First-principles data

| formula | symmetry | case | method | remark | result |
|---|---|---|---|---|---|
| MoW5Fe2S8 | P1 | - | r²SCAN | - | magnetic moment per atom 0.50 μ_B/atom |
| NbW3Pt2Al6 | R3m | - | r²SCAN | - | shear sound speed (polycrystalline) 3.398 km/s; Debye temperature from elastic constants 456.2 K |
| MgZnPb6S6Se2 | Imm2 | - | SevenNet-0 (machine-learned potential) | - | atomic volume 25.7 A^3/atom |
| Ga5Al2As6Sb | R3m | Mg substituting for Al (next to 4 As), 1 in 6 | GGA-PBEsol | doubtful: it relaxed to a cell whose proportions differ from the given one's by over 8% | energy of substitution 0.52 eV |
| Hf2PdAl3 | P63/mmc | neutral palladium antisite on the aluminum site, 36-atom cell | HSE | - | density of states N(E) averaged over approximately EF ± 0.4 eV 0.606 states/eV per atom |
| Hf2PSe2 | R-3m | - | HSEsol | - | density of states N(E) averaged over approximately EF ± 0.4 eV 0.247 states/eV per atom |
| (1 1 1)-oriented VCr surface | Fd-3m | 13.3 Å film | r²SCAN | - | surface energy per unit area 3.45 J m⁻² |
| (11-20)-oriented Pd2AsTe surface | P-6m2 | 9.9 Å film | r2SCAN+SOC | - | surface energy per unit area 0.57 J m⁻² |